Calculated properties

reaction Mo(N(CH3)2)2* → Mo(CH3NCH2)(N(CH3)2)* + H* on Si-terminated Mo5Si3(110); RPBE//rev-vdW-DF2; activation energy (E$_{a}$) relative to the adsorbed reactant state: 0.64 eV
Si$_{3}$H$_{8}$(ads) → SiH$_{3}$SiH$_{2}$SiH$_{2}$(ads) + H(ads) on Si-terminated IrSi(011), axes b < a < c, at an Cl precoverage of 8.9 nm⁻², simulation cell of 1.57 nm² in the surface plane; optB88-vdW//rev-vdW-DF2 (remark: not checked against measurements); reaction energy with each species adsorbed separately: -0.91 eV
Hhfac (enol tautomer)/clean Ti(0001), non-dissociative adsorption, θ = 0.84 nm⁻²; r²SCAN+rVV10 (remark: this method missed its lab check; the slab's magnetism is unchecked; the slab's magnetism is probably much exaggerated; at best metastable, as a reacted form is lower in r2SCAN+rVV10); adsorbate binding energy E$_{b}$ (more negative = stronger binding): -5.54 eV
amorphous In-Ga-Zn-O (In:Ga:Zn = 1:2:1), O atom (bonded to 2 Ga and 1 Zn; 2.70 Å from the defect) at an O vacancy holding one H (charge +1; as H on metal; the missing O was bonded to 1 In and 2 Zn; nearest metals Zn at 1.9 Å, In at 1.9 Å, Zn at 1.9 Å, Ga at 3.5 Å and Ga at 3.7 Å); r²SCAN (remark: not checked against measurements; a learned potential made the glass; includes a lasting rearrangement of the glass; without the cell's charged background, about 0.2 eV higher per unit of positive charge; with the core hole its sign may differ); initial-state O 1s binding energy relative to the average for oxygen in the defect-free film: 0.81 eV; O 1s binding energy shift in the initial-state approximation, relative to the same atom without the defect: 0.09 eV
HCOOH* → CHOH* + O* on Mo(110) precovered with 2.7 CH$_{2}$CHCH$_{2}$/nm², simulation cell of 1.12 nm² in the surface plane; rev-vdW-DF2; r(O···C) of the scissile bond in the transition structure: 1.92 Å; modulus of the imaginary harmonic frequency of the transition structure on a rigid slab: 357 cm^-1; Q$_{ads}$^TS (Bader, net): -1.19 e; zero-point energy correction to the forward activation energy: -0.05 eV
α-Al$_{2}$O$_{3}$(0001) (hydroxylated, bridging OH: 15.3 nm⁻²), band of the symmetric Hf-O stretch of O bonded to C and Hf (mixed with the motion of the slab's own bonds; one mode per cell) at the reacting site after the step O-H* + Hf(OMe)4 → O-Hf(OMe)3* + MeOH, lateral cell size 1.4 nm²; PBEsol (remark: not checked against measurements; the product may have lower forms; less sure, as it couples to atoms that were held; rough, from few k-points); infrared band strength per cell, summed over the two in-plane axes: 64 km/mol
S-doped AlSb (F-43m, 6.25% of Sb sites substituted, 1.1×10²¹ cm⁻³), periodically arranged neutral impurities, cell dimensions from r2SCAN+rVV10 for the undoped crystal, no spin-orbit interaction; TASK on r²SCAN geometries (remark: not checked against measurements; dopant states pin the Fermi level, so the carrier count is an estimate); S character of the CBM: 11 %; conduction-band-edge spin splitting ΔE$_{c}$ (minority − majority): 0.174 eV
the reaction Al(N(CH3)2)2* → Al(N(CH3)2)* + N(CH3)2* on Al/Co-terminated CoAl(110) precovered with 14.3 Al per nm², 0.91 nm² cell; r²SCAN+rVV10//rev-vdW-DF2 (remark: this method puts whole depositions too far uphill; the slab's lower magnetic state isn't used); reaction energy with each species adsorbed separately: 0.41 eV